crystal & space group & case & method & remark & result \\
\hline
V2TiWS8 & Pmm2 & - & PBEsol+DMFT & - & largest local d moment surviving at long times in the paramagnet 0.677 μ_B; largest equal-time local magnetic moment of any d shell 1.839 μ_B; mass enhancement m*/m 1.496 \\
NiAs-type VS & P6_3/mmc & - & PBEsol+DMFT & - & largest local d moment surviving at long times in the paramagnet 0.477 μ_B; largest equal-time local magnetic moment of any d shell 1.968 μ_B; mass enhancement m*/m 1.525 \\
GaCu3S4 & I-42m & - & PBEsol+DMFT & - & largest local d moment surviving at long times in the paramagnet 0.034 μ_B; largest equal-time local magnetic moment of any d shell 0.484 μ_B; mass enhancement m*/m 1.031 \\
TaPd2 & I4/mmm & - & PBEsol+DMFT & - & largest local d moment surviving at long times in the paramagnet 0.015 μ_B; largest equal-time local magnetic moment of any d shell 0.814 μ_B; mass enhancement m*/m 1.012 \\
Fe7Mn & Fm-3m & - & PBEsol+DMFT & - & largest local d moment surviving at long times in the paramagnet 2.910 μ_B; largest equal-time local magnetic moment of any d shell 3.300 μ_B \\
WC-type NbN & - & ε_[11-20] = -2%, uniaxial & PBEsol+DMFT & - & largest local d moment surviving at long times in the paramagnet 0.063 μ_B; largest equal-time local magnetic moment of any d shell 1.568 μ_B \\
NbPt2 & Immm & +1.6% biaxial strain in the (001) plane & PBEsol+DMFT & - & largest local d moment surviving at long times in the paramagnet 0.097 μ_B; largest equal-time local magnetic moment of any d shell 1.723 μ_B; mass enhancement m*/m 1.063 \\
SrNiAuCd & R3m & +1.5% biaxial strain in the (11-20) plane & PBEsol+DMFT & - & largest local d moment surviving at long times in the paramagnet 0.104 μ_B; largest equal-time local magnetic moment of any d shell 0.894 μ_B; mass enhancement m*/m 1.273 \\
L12 Pt3Mn & Pm-3m & +1.6% (110) biaxial strain, out-of-plane dimension fixed & PBEsol+DMFT & - & largest local d moment surviving at long times in the paramagnet 4.022 μ_B; largest equal-time local magnetic moment of any d shell 4.120 μ_B \\
FeMg3O4 & Pm-3m & - & PBEsol+DMFT & not the ground state & largest local d moment surviving at long times in the paramagnet 3.832 μ_B; largest equal-time local magnetic moment of any d shell 3.853 μ_B \\
ZnMnSi & P4/nmm & - & PBEsol+DMFT & not the ground state & largest local d moment surviving at long times in the paramagnet 1.814 μ_B; largest equal-time local magnetic moment of any d shell 2.513 μ_B \\
Al3CoTa2 & R-3m & ε_[11-20] = -0.5%, uniaxial & PBEsol+DMFT & - & largest local d moment surviving at long times in the paramagnet 0.262 μ_B; largest equal-time local magnetic moment of any d shell 1.404 μ_B; mass enhancement m*/m 1.198 \\
RuIr2 & I4/mmm & - & PBEsol+DMFT & - & largest local d moment surviving at long times in the paramagnet 0.102 μ_B; largest equal-time local magnetic moment of any d shell 1.583 μ_B; mass enhancement m*/m 1.072 \\
Ru2CaO6 & P-31m & - & PBEsol+DMFT & - & largest local d moment surviving at long times in the paramagnet 0.884 μ_B; largest equal-time local magnetic moment of any d shell 1.895 μ_B \\
TiWC & P-3m1 & - & PBEsol+DMFT & - & largest local d moment surviving at long times in the paramagnet 0.109 μ_B; largest equal-time local magnetic moment of any d shell 1.564 μ_B; mass enhancement m*/m 1.086 \\
VW3Si4 & Pmmm & - & PBEsol+DMFT & - & largest local d moment surviving at long times in the paramagnet 0.296 μ_B; largest equal-time local magnetic moment of any d shell 1.834 μ_B; mass enhancement m*/m 1.112 \\